Simulation summary

Crystal & Symmetry & System & Theory & Remark & Surface energy [J/m2] \\
\hline
CoNiGeSi & P21/m & (010) surface, 6.5 Å film & LDA & doubtful: it includes the strain energy of another functional's geometry & 2.21 \\
B1 zinc(II) oxide(001) & - & d$_{slab}$ = 19.2 Å & PW91 & doubtful: it includes the strain energy of another functional's geometry & 0.53 \\
CdMnZnTe$_3$(010) & Imm2 & d$_{slab}$ = 8.8 Å & PBEsol & - & 0.33 \\
LiAgTe & F-43m & (110) surface, 11.5 Å film & PBE+D3(BJ) & doubtful: it includes the strain energy of another functional's geometry & 0.52 \\
rock salt zirconium mononitride(001) & Fm$\bar{3}$m & d$_{slab}$ = 6.8 Å & r²SCAN & - & 1.56 \\
TiCu(11$\bar{2}$0) & P$\bar{6}$m2 & d$_{slab}$ = 7.9 Å & PBE & doubtful: it includes the strain energy of another functional's geometry & 1.51 \\
ordered Al$_{0.75}$In$_{0.25}$(100) & I4/mmm & d$_{slab}$ = 8.4 Å & PET-OMat-S (machine-learned potential) & - & 0.56 \\
GaAl4N5 & C2/m & (100) surface, 16.8 Å film & PBE & - & 3.85 \\
PbSnSe$_2$(11$\bar{2}$0) & R$\bar{3}$m & d$_{slab}$ = 6.4 Å & PBE & doubtful: it includes the strain energy of another functional's geometry & 0.46 \\
Ta$_2$W(100) & Fmmm & d$_{slab}$ = 8.1 Å & LDA & doubtful: it includes the strain energy of another functional's geometry & 3.62 \\
tetragonal AIS(110) & - & d$_{slab}$ = 4.1 Å & MACE-MPA-0+D3(BJ) (machine-learned potential) & - & 0.52 \\
FePd & R-3m & (11-20) surface, 6.8 Å film & r²SCAN & doubtful: it includes the strain energy of another functional's geometry & 1.81 \\